| Formula | Space group | lab value | Method | Remark | Magnetic moment per atom [Bohr magnetons per atom] |
|---|---|---|---|---|---|
| Bi₂InTe₃Cl₃ | Cm, no. 8 | - | r²SCAN+rVV10 | - | 0.0 |
| NaH₂F₃ | P1̄, no. 2 | - | r²SCAN+rVV10 | - | 0.0 |
| Ba₃ZnTa₂O₉ | Immm, no. 71 | - | r²SCANh | - | 0.0 |
| LiNbO₃ | Ama2, no. 40 | - | DFT (r2SCAN) | - | 0.0 |
| Cs₂SrI₄ | I4/mmm, no. 139 | - | r²SCAN+rVV10 | - | 0.0 |
| Nb5Te4 | I4/m | - | r²SCAN+rVV10 | - | 0.0 |
| Y₃Os₈B₆ | Fmmm, no. 69 | - | DFT (r2SCAN) | - | 0.0 |
| FeIrCl₆ | Fdd2, no. 43 | - | r²SCAN+U+rVV10 | - | 0.0 |
| ScCo5 | Cmmm | - | DFT (r2SCAN) | - | 1.3 |
| BaGa₂F₈ | P4/mmm, no. 123 | - | r²SCAN+rVV10 | - | 0.0 |
| VO(PO₄) | C2/m, no. 12 | - | r²SCAN+rVV10 | - | 0.0 |
| Mn₂RhP₂ | P4̄m2, no. 115 | - | DFT (r2SCAN) | - | 0.0 |
| ZnBeCr₄S₈ | F4̄3m, no. 216 | - | DFT (r2SCAN) | - | 0.0 |
| Hf2AlGe2 | P4/mbm | - | DFT-PBE | - | 0.0 |
| Hg₃AsSe₄Cl | P6₃mc, no. 186 | - | rev-vdW-DF2 | - | 0.0 |
| vacancy-ordered double perovskite Rb₂PtCl₆ | Fm3̄m, no. 225 | - | DFT (r2SCAN) | - | 0.0 |
| Na3YF6 | P21/c | - | DFT-PBE | - | 0.0 |
| RaThBr₆ | C2/c, no. 15 | - | DFT (r2SCAN) | - | 0.0 |
| Ti₃NiSi₈ | P4/mmm, no. 123 | - | DFT (r2SCAN) | - | 0.0 |
| Li₆CdS₄ | P4̄2m, no. 111 | - | r²SCANh | - | 0.0 |
| NaBa₂AsTe | P4/nmm, no. 129 | - | r²SCAN+rVV10 | - | 0.0 |
| TlFeF4 | P4/mmm | - | r²SCAN+U | - | 0.0 |
| Cs2LaLuO4 | P-3m1 | - | r²SCAN+rVV10 | - | 0.0 |
| Fe3O4 | Cm | Fe3O4 (magnetite, Fd-3m): saturation moment per atom = 0.586 μB (0 K) | r²SCAN+U | - | 0.7 |
| CsCl-type YIn | - | - | DFT-PBE | - | 0.0 |
| Mn(HPO₃)(HPO₄) | P1, no. 1 | - | r²SCAN+U | - | 0.0 |
| LuUB₈ | Cmmm, no. 65 | - | DFT (r2SCAN) | - | 0.0 |
| TlAu(CN)2 | R-3m | - | DFT (r2SCAN) | - | 0.0 |
| LiAgMnS₂ | Fdd2, no. 43 | - | BEEF-vdW | - | 0.0 |
| SnBi2 | R-3m | - | DFT (r2SCAN) | - | 0.0 |
| MnCr₂O₆ | P4₂/mnm, no. 136 | - | DFT-PBE | - | 0.1 |
| NdTaS₃ | Pma2, no. 28 | - | DFT-PBE | 4f moments left out | 0.0 |